Calculated properties

[PET-OMat-S (machine-learned potential)] Hg5 Mg2 S5 Se2 (Cm): minimum optical phonon frequency ω_min at the Γ point (imaginary modes negative) = 20.57 1/cm
[PET-OMAD-S (machine-learned potential)] Sn2Zn2SeTe3 (R-3m) (remark: without LO-TO splitting): ω_max(Γ) = 144 1/cm
[DFT-PBEsol] As2 C1 Fe6 (P-31m), 10 GPa: V/N = 11.2 Å³/atom
[r²SCAN-L] Fe2 Se2 Tl1 (I4/mmm): D(E) averaged from about 0.2 eV below to about 0.2 eV above EF = 0.412 states/eV per atom, near-EF spin polarization = 41.74 %, max. atomic spin moment ms = 2.713 Bohr magnetons
[SevenNet-0 (machine-learned potential)] Ir3 Ni2 Pd2 (R3m): C44 = 48.91 GPa, polycrystalline Poisson's ratio ν (Hill average) = 0.381, speed of sound (longitudinal, polycrystalline) = 4.590 km/s, vt (polycrystal) = 2.010 km/s, Debye characteristic temperature from elastic data = 281.9 K
[optB88-vdW] Mo1 O8 Ta2 (Cmm2), 10 GPa: me* = 0.58 mₑ
[DFT-r2SCAN] Si3CGe2 (Imm2), at 6 GPa: D(E) averaged from about 0.2 eV below to about 0.2 eV above EF = 0.070 states/eV per atom
[DFT-PBEsol] Ba2 Mo1 O6 Sr1 (Fm-3m) (remark: without LO-TO splitting): ω_max(Γ) = 816 1/cm